With r²SCAN, we obtain for Rb2PtF6 [P-3m1] a calculated smallest direct gap of 3.253 eV.
With PBEsol, we obtain for Cr2Te3 [R-3] (+1.2% uniaxial strain along [0001]) (remark: doubtful) a density of states within about 0.2 eV of the Fermi level of 0.302 states/eV per atom and a spin polarisation near the Fermi level of 47.74 %.
With PBE0@PBE, we obtain for GaAlS3 [Cc] (-0.75% biaxial strain in the (001) plane) a calculated smallest direct gap of 4.107 eV.
With HSE06, we obtain for NaLi3H8N4 [C2] (at 1.5 GPa) a calculated smallest direct gap of 4.585 eV.
Calculations on WVO4 [P21/c] (spins ferromagnetic) with PBE yield a formation energy of -2.14 eV per atom.
With revPBE, we obtain for Fe [Fm-3m] (remark: doubtful) a density of states within about 0.2 eV of the Fermi level of 1.608 states/eV per atom and a mean Fermi velocity of 3.761 10⁵ m/s.
Calculations on RuNiSi4 [R-3m] (at 1.5 GPa) with PBEsol yield a density of states within about 0.2 eV of the Fermi level of 0.345 states/eV per atom.
Calculations on a 2D sheet of CrTe2 with PBE (remark: not the ground state) yield a net magnetic moment of 0.80 μB per atom.
With LDA, we obtain for NiCl2 [C2/m] (remark: not the ground state) a largest spin moment on one atom of 1.398 μB. In the lab, NiCl2 (CdCl2 type, R-3m) shows an ordered moment of 2.11 μB (for Ni).
With PBE+U, we obtain for SrEu2Au2 [R-3] a lattice constant a of 9.627 Å and a lattice constant c of 18.41 Å.
With r²SCAN, we obtain for LiCuCl2 [R-3m] (at 12 GPa) a change in volume of -15.71 %.
Calculations on In2PAs [P3m1] with LDA yield an elastic constant C44 of 24.57 GPa, a Poisson's ratio (Hill average) of 0.298, a Vickers hardness (empirical estimate) of 4.554 GPa, a longitudinal speed of sound in a polycrystal of 4.432 km/s, a transverse speed of sound in a polycrystal of 2.377 km/s and an elastic Debye temperature of 266.4 K.
With PBE, we obtain for MgSn5As4 [P-42m] a formation energy of 0.08 eV per atom.
With PBEsol, we obtain for CeLiBi [F-43m] a net magnetic moment of 0.42 μB per atom.
With HSEsol, we obtain for W3MoSe8 [Pmm2] (-1.5% biaxial strain in the (010) plane) a calculated band gap of 1.32 eV.
Calculations on Rb2LaLuS4 [C2/m] with PBE yield a mean distance from the Rb site to its 6 nearest neighbours of 3.368 Å.